Calculated properties

AlN (space group P6<sub>3</sub>mc), 30° Shockley partial on (0001), Burgers vector 1/3⟨1-100⟩, line along ⟨11-20⟩, glide plane (0001), core structure: Al core: glide set, with its core atoms paired along the line; N core: glide set, unreconstructed, dipole array with cores 14 Å apart
functional: dielectric-dependent r²SCAN hybrid on r²SCAN geometries
remark: the same calculation in HSE06 missed its lab check; the cell has little or no gap, so it may not be converged
topmost filled level over both cores, measured from the top of the bulk valence band, at a bulk gap of 6.64 eV: 2.01 eV
lowest empty electronic level of the two cores, referenced to the bulk E<sub>v</sub> (E<sub>g</sub>,bulk = 6.64 eV): 3.33 eV

Si–N bond cleavage in the silicon nitride cluster model Si(NH<sub>2</sub>)<sub>3</sub>-NHSiH<sub>3</sub> by two HF molecules in aqueous solution, with 3 extra waters treated explicitly, 1 mol L⁻¹ preassembled etchant, via an associative path other than the lowest path identified
functional: LC-ωPBE-D3(BJ)/SMD//B3LYP-D4
remark: this method missed its lab check; ωB97M-V's Si-N barriers are far below those from measured etch rates
maximum Gibbs energy rise from the reactants or any minimum to a later transition state at 25 °C: 50.5 kJ mol⁻¹

aqueous C2H4N3⁺, singlet, protonated at ring N ×2; ligand, in any protonation state: 1,2,3-triazole
functional: B3LYP-D4/C-PCM with no outer waters
harmonic wavenumber of the highest-frequency mode: 3542 1/cm

bare α-Al2O3(0001), F atom (bonded to Al of the surface; one of 2 alike) of reacted SiF2 (split into Si (on O) and 2 × F (on Al)), coverage 0.73 per nm²
functional: r²SCAN ΔSCF on r²SCAN+rVV10 geometries
remark: its lab check passed, but had no case like this; other products may be lower
F 1s BE (vs. E<sub>vac</sub> of the adsorbate-free surface, one-point calibration to experiment): 688.91 eV